DD-PBE0 on HSE06 geometries run on 4H-SiC, Mo(i), 4H polytype, charge state +1, S = 1/2, approximately C_3v symmetry finished: net spin magnetization summed over all C sites = 0.28 electrons, net spin magnetization summed over all Mo sites = 0.58 electrons, net spin magnetization summed over all Si sites = 0.14 electrons
harmonic transition-state theory on optB88-vdW//rev-vdW-DF2 run on reaction Ni(acac)2* → Ni(CH3C(O)CHC(CH2)O)(acac)* + H* on Al-terminated Ni2Al3(10-11), acac: acetylacetonate (remark: the same calculation in rev-vdW-DF2 missed its lab check on barriers) finished: lg(k_fwd/s⁻¹) at 200 °C = 5.0, lg(k_fwd/s⁻¹) at 300 °C = 6.3, lg(k_fwd/s⁻¹) at 400 °C = 7.2, log10 of the site-normalized backward rate constant in s⁻¹ at unit coverages, 300 °C = 4.5, log10 of the reaction probability per gas-surface collision at 300 °C = 0.0
HSE06 run on ordered Hf0.5Zr0.5O2 (Pc, #7), (Ga(Hf)–Y(Hf)) defect complex, polar orthorhombic phase, Hf and Zr in alternate (001) planes, charge -1, spin 1/2, about C1 symmetry, nucleus: O with 1 Zr at 2.06 Å, 1 Hf at 2.10 Å and 1 Y at 2.15 Å, 2.92 Å from the atom with the most spin (remark: a lower, rearranged state exists) finished: principal component of A(¹⁷O) with the smallest absolute value = -0.21 MHz, intermediate-magnitude principal value of the ¹⁷O hyperfine tensor = -0.32 MHz, ¹⁷O HFC principal value Aii (greatest in magnitude) = -11.4 MHz, core-polarisation term of the isotropic ¹⁷O HFCC = 2.95 MHz
HSE06 on r2SCAN geometries run on amorphous In-Ga-Zn oxide (In:Ga:Zn = 4:1:1), In atom (bonded to 6 O; 3.34 Å from the defect) at interstitial H (charge +1; as a hydroxyl; nearest metals Ga at 2.6 Å, In at 2.6 Å, In at 2.8 Å, In at 3.0 Å and In at 3.3 Å) (remark: such values missed their lab check, which had only other elements; a learned potential made the glass; the structure isn't a minimum in HSE06; includes a lasting rearrangement of the glass) finished: quadrupole coupling constant C_Q of ¹¹⁵In = 109 MHz